Simulation summary

compound & space group & system & functional & result \\
\hline
Ca2VI6 & P-31m & - & r²SCAN+D3(BJ)-ATM & largest local spin magnetic moment μ_spin 2.805 Bohr magnetons \\
Nb3MoS8 & R3m & -3% biaxial strain in the (0001) plane & vdW-DF-cx & density of states within about 0.4 eV of the Fermi energy 0.630 states/eV per atom \\
Co4Al3Ge & P4/mmm & -3% biaxial strain in the (001) plane & DFT (PBEsol) & magnetic moment per atom 0.08 μB/atom \\
Ba3B2Hf3O12 & P-62m & - & SevenNet-0 (machine-learned potential) & heat of formation -3.22 eV atom⁻¹ \\